Calculated properties

tetragonal MgY3Al2 in P4/mmm, tetragonal was studied in PET-MAD-S 1.6 (machine-learned potential), where its average volume per atom equals 24.8 Å³ per atom.
rhombohedral PbBr2 in R-3m, rhombohedral was studied in r²SCAN+rVV10, where its electron band mass equals 0.44 mₑ.
Li5PS4Cl2 in Amm2 (-4.5% uniaxial strain along [010]) was studied in HSE06@PBE, where its calculated electronic band gap equals 3.59 eV.
hexagonal Hf2InN in P63/mmc, hexagonal was studied in HSE12, where its calculated electronic band gap equals 0.00 eV.